Within r2SCAN+D4, NaZnCdAlSe3S [P1, triclinic] (remark: doubtful: it includes the strain energy of another functional's geometry) is found to have a formation energy referenced to the Cm phases of NaCd2AlSe3S and NaZn2AlSe3S of -4.731 meV atom⁻¹.